First-principles data

DFT-r2SCAN run on Zr3SiO8 (I-42m) finished: max. harvester FoM e31,f²/ε = 162.0 GPa
a symmetry test for piezoelectricity run on Ca2FeO3Cl (P4/nmm) finished: max. harvester FoM e31,f²/ε = 0.0 GPa, piezoelectric d coefficient for hydrostatic loading = 0.0 pC/N, largest shear component of the piezoelectric tensor d_ij = 0.0 pC/N, largest squared coupling factor of the thickness-shear mode = 0.0 %
a symmetry test for piezoelectricity run on SrMg2Ga2N4 (strontium magnesium gallium nitride) (P4/m) finished: max. harvester FoM e31,f²/ε = 0.0 GPa, piezoelectric d coefficient for hydrostatic loading = 0.0 pC/N, largest shear component of the piezoelectric tensor d_ij = 0.0 pC/N, largest squared coupling factor of the thickness-shear mode = 0.0 %
a symmetry test for piezoelectricity run on ZrV3O9 (zirconium vanadium oxide) (C2/c) finished: max. harvester FoM e31,f²/ε = 0.0 GPa, piezoelectric d coefficient for hydrostatic loading = 0.0 pC/N, largest shear component of the piezoelectric tensor d_ij = 0.0 pC/N, largest squared coupling factor of the thickness-shear mode = 0.0 %